orthorhombic Y<sub>3</sub>Zn<sub>2</sub> (Cmmm) was studied in PET-OMAD-S (machine-learned potential), where its ΔE<sub>f</sub> equals -0.23 eV/atom.

hexagonal SrSi<sub>4</sub>O<sub>9</sub> (P-6c2) was studied in PBEsol, where its ΔE<sub>f</sub> equals -2.92 eV/atom.

SrCaNb2B8 (Immm) was studied in HSE06, where its ΔE<sub>f</sub> equals -0.48 eV/atom.

Within r2SCAN+D3(BJ), monoclinic ordered Ba<sub>0.5</sub>Sr<sub>0.5</sub>AuSi<sub>2</sub>P<sub>3</sub> (Pm) (remark: doubtful: it includes the strain energy of another functional's geometry) is found to have a ΔE<sub>f</sub> of -0.53 eV/atom.

Rb4CdP2 (R-3m) was studied in SevenNet-0 (machine-learned potential), where its ΔE<sub>f</sub> equals -0.34 eV/atom.

trigonal Lu<sub>2</sub>AuCuGe<sub>2</sub> (P3m1) was studied in PET-OMAD-S (machine-learned potential), where its ΔE<sub>f</sub> equals -0.72 eV/atom.

Within rSCAN, cubic MgPt<sub>6</sub>Pd (Fm-3m) is found to have a ΔE<sub>f</sub> of -0.36 eV/atom.

Within r2SCAN, ScAgHfS4 (Imma) is found to have a ΔE<sub>f</sub> of -1.65 eV/atom.